Task: estimate the AM05 result for Ge$_2$Se$_3$Sn (No. 164) (+2% (0001) biaxial strain).
Answer: computed band gap E$_g$ 0.0 eV

Task: estimate the PBEsol result for scandium aluminum indium oxide (ScAlIn$_2$O$_6$) (No. 146) (-1.2% (10$\bar{1}$0) biaxial strain).
Answer: computed band gap E$_g$ 2.6 eV

Q: What does GFN1-xTB (tight binding) give for CGe$_2$Si$_4$ (No. 8) (-3% (010) biaxial strain)?
A: The computed band gap E$_g$ is 0.0 eV.

Q: What does PBEsol+U give for HfMgO$_6$PbTi (No. 216)?
A: The computed band gap E$_g$ is 1.8 eV.

Task: estimate the LDA result for intermetallic Nb$_2$W$_2$Mo (No. 8) (-3% (001) biaxial strain).
Answer: computed band gap E$_g$ 0.0 eV

Task: estimate the r²SCANh result for silver copper chloride (AgCuCl$_2$) (No. 160) (under 6 GPa).
Answer: computed band gap E$_g$ 1.6 eV

Task: estimate the rev-vdW-DF2 result for indium gallium sulfide (InGa$_3$S$_4$) (No. 156).
Answer: computed band gap E$_g$ 1.1 eV

Task: estimate the r²SCAN result for intermetallic Au$_3$CuSn$_4$ (No. 12) (-1% (001) biaxial strain).
Answer: computed band gap E$_g$ 0.0 eV